We ran PBEsol on Ag3Nb (P4/nmm, tetragonal) and found that its density of states N(E) averaged over approximately E_F ± 0.2 eV is 0.442 states/eV per atom.